SbTe (space group P-3m1), Re substituting for Sb (site 2 of 3), 1 in 18 / rev-vdW-DF2 / substitution energy 1.83 eV
Y$_2$FeGa$_6$ (space group Fm$\bar{3}$m, cubic) / PBEsol+DMFT / largest lasting moment of a d shell in the paramagnet 1.012 μB / largest instantaneous moment of a d shell 1.883 μB
FeIr$_5$ (space group Cm, monoclinic), (010)-oriented surface, 6.8 Å film / LDA / work function 4.68 eV
GeGa$_2$O$_4$ (space group Ama2, orthorhombic), Al$_{Ga}$ defect, 1 in 12 / PBEsol / substitution energy -2.75 eV
La$_3$Cu (space group P4/mmm, tetragonal), (110)-oriented surface, 12.8 Å film / optB88-vdW / calculated band gap 0.00 eV
Ca$_2$Ag (space group P$\bar{6}$2m, hexagonal) / WC / density of states within about 0.4 eV of the Fermi level 0.738 states/eV per atom
Mo$_4$C$_3$Si (space group Pmm2, orthorhombic), B$_{C}$ defect (site 2 of 3), 16.7% B / r2SCAN+SOC / density of states within about 0.4 eV of the Fermi level 0.417 states/eV per atom
In3Ga2AlN3As3 (space group Cm) / WC / density of states within about 0.4 eV of the Fermi level 0.140 states/eV per atom
Ti4ZnGe7 (space group I-4m2), neutral Ge-on-Ti antisite (10-fold site), 48-atom cell / LDA / density of states within about 0.4 eV of the Fermi level 0.423 states/eV per atom
MnNi$_4$Si$_6$ (space group I$\bar{4}$2m, tetragonal) / HSE06 / density of states within about 0.4 eV of the Fermi level 0.253 states/eV per atom / spin polarisation near the Fermi level -14.45 % / largest spin moment on one atom 4.272 μB
Rb$_2$Co$_2$NiS$_4$ (space group Fmmm, orthorhombic), (110)-oriented surface, 9.8 Å film / vdW-DF2 / largest spin moment on one atom 1.605 μB
Y$_3$Pd$_2$Si$_3$ (space group P2$_1$/m, monoclinic), neutral Va$_{Si}$ defect (4-fold site), 32-atom cell, from the pure elements / r2SCAN / formation energy 2.25 eV
Na$_2$PdH$_6$ (space group Fm$\bar{3}$m, cubic), (111)-oriented surface, 12.5 Å film / r2SCAN / ionization potential 5.96 eV
ScNb$_2$B$_4$ (space group Immm, orthorhombic), (010)-oriented surface, 8.4 Å film / HSE06 (remark: doubtful: it includes the strain energy of another functional's geometry) / surface energy 4.08 J/m²
BaAg$_4$As$_2$ (space group P4$_2$/mnm, tetragonal), (001)-oriented surface, 6.4 Å film / HISS / calculated band gap 0.00 eV
Y$_4$S$_3$O$_4$ (space group Amm2, orthorhombic), neutral Va$_{Y}$ defect (site 3 of 3), 33-atom cell, from the pure elements / BEEF-vdW (remark: doubtful: it includes the strain energy of another functional's geometry) / formation energy 10.84 eV
scandium dioxide (space group C2/m, monoclinic), Mg$_{Sc}$ defect, 1 in 8 / mBEEF (remark: doubtful: it includes the strain energy of another functional's geometry) / substitution energy 4.72 eV
Zr$_2$Ni$_2$Ag (space group P4/mbm, tetragonal), (101)-oriented surface, 8.9 Å film / HSE06 (remark: doubtful: it includes the strain energy of another functional's geometry) / surface energy 1.95 J/m²
RhPd$_8$ (space group I4/mmm, tetragonal) / PBEsol / volume 14.4 Å³ per atom
Ti2Nb (space group I4/mmm), (001) surface, 13.1 Å film / mTASK / density of states within about 0.2 eV of the Fermi level 1.585 states/eV per atom
Hf$_2$ZnIn (space group P4/mmm, tetragonal) / PBEsol / bulk modulus 115 GPa
Sc$_4$Rh$_2$CoPd (space group R$\bar{3}$m, rhombohedral), neutral B$_{i}$ defect, 32-atom cell / HISS (remark: doubtful: a missing or small moment may come from starting with too little spin, or none) / density of states within about 0.4 eV of the Fermi level 0.425 states/eV per atom
Pb$_2$Cd$_2$SnSe$_5$ (space group R$\bar{3}$m, rhombohedral), (010)-oriented surface, 8.4 Å film / r2SCAN / surface energy 0.27 J/m²
In$_4$AlP$_4$As (space group I$\bar{4}$m2, tetragonal), (100)-oriented surface, 8.3 Å film / HSE03 / ionization potential 5.47 eV
pyrochlore indium germanate, Si$_{Ge}$ defect, 1 in 8 / r2SCAN / lattice constant a 9.700 Å / mean distance from the doped site to its 6 nearest neighbours 1.798 Å / change in volume per atom -1.161 %
Ga$_4$SnSb$_2$Te (space group I$\bar{4}$2m, tetragonal), I$_{Te}$ defect, 1 in 4 / HSE06 / calculated widest gap near the Fermi level 0.576 eV / calculated gap between filled and empty levels 0.000 eV
FeAlGe (space group P42/mmc), Ni substituting for Fe, 1 in 8 / PBEsol / density of states within about 0.4 eV of the Fermi level 0.621 states/eV per atom
gold(III) phosphate (space group C2/c, monoclinic) / r2SCAN+D3(BJ) (remark: doubtful) / hole mass (harmonic mean over directions) 2.408 m_e
Ga3AlAs3Sb (space group R3m), neutral Sb-on-As antisite (site 2 of 6), 48-atom cell, from the pure elements / r2SCAN / formation energy 0.53 eV
Ga4Sb3As (space group Amm2) / WC (remark: doubtful: it includes the strain energy of another functional's geometry) / energy of mixing from GaAs and GaSb in the P42/mnm structure 16.90 meV/atom
BaSr8Ca4 (space group I4/m), (100) surface, 14.8 Å film / HSE03 / work function 2.59 eV
Ni$_4$Zn, (110) slab, about 12 Å thick ({210} on the underlying cubic axes), with Cu for the outermost Ni / PBEsol / net magnetic moment 0.18 μB per atom